Compound; Symmetry; Functional; Result
trigonal VCeSbO₆; P-31c; r²SCAN+U; "average Bader volume of Ce 16.4 Å³; average Bader volume of V 7.5 Å³; average Bader volume of Sb 8.9 Å³; average Bader volume of O 13.6 Å³"
monoclinic RbSn₃Cl₇ (rubidium tin chloride); C2/m; r²SCAN+rVV10; "average Bader volume of Rb 29.1 Å³; average Bader volume of Sn 22.1 Å³; average Bader volume of Cl 30.8 Å³"
monoclinic CoRh₂Ge₄ (cobalt rhodium germanide); C2/m; r2SCAN; "average Bader volume of Co 12.0 Å³; average Bader volume of Rh 17.4 Å³; average Bader volume of Ge 16.4 Å³"
monoclinic RbTlNpTe₃ (rubidium thallium neptunium telluride); P2₁/m; r²SCAN+rVV10; "average Bader volume of Rb 29.6 Å³; average Bader volume of Tl 29.9 Å³; average Bader volume of Np 23.1 Å³; average Bader volume of Te 47.3 Å³"
rhombohedral Ba₆Lu₂Mo₃O₁₈ (barium lutetium molybdenum oxide); R-3m; r2SCAN; "average Bader volume of Ba 22.2 Å³; average Bader volume of Lu 11.4 Å³; average Bader volume of Mo 8.5 Å³; average Bader volume of O 13.3 Å³"
trigonal NaPuBe₂H₈ (sodium plutonium beryllium hydride); P-3; r2SCAN; "average Bader volume of Na 10.4 Å³; average Bader volume of Pu 19.4 Å³; average Bader volume of Be 2.1 Å³; average Bader volume of H 11.3 Å³"
Na3B3O4(OH)4; Cc; r2SCAN; "average Bader volume of Na 8.9 Å³; average Bader volume of H 1.7 Å³; average Bader volume of B 1.3 Å³; average Bader volume of O 16.4 Å³"
orthorhombic GaAlO₃ (gallium aluminum oxide); Pna2₁; r2SCAN; "average Bader volume of Ga 7.1 Å³; average Bader volume of Al 3.4 Å³; average Bader volume of O 12.5 Å³"
tetragonal Co-Ni-Pt compound Co₂NiPt; I-4m2; r2SCAN; "average Bader volume of Co 10.3 Å³; average Bader volume of Ni 10.5 Å³; average Bader volume of Pt 17.1 Å³"
cubic Tl₂CdMnF₆ (thallium cadmium manganese fluoride); Fm-3m; r²SCAN+U; "average Bader volume of Tl 27.1 Å³; average Bader volume of Cd 13.6 Å³; average Bader volume of Mn 9.5 Å³; average Bader volume of F 14.0 Å³"
triclinic ReTe₂ (rhenium telluride); P-1; r²SCAN+rVV10; "average Bader volume of Re 16.7 Å³; average Bader volume of Te 30.3 Å³"
Cu6Au; R-3m; r2SCAN; "average Bader volume of Cu 11.5 Å³; average Bader volume of Au 18.1 Å³"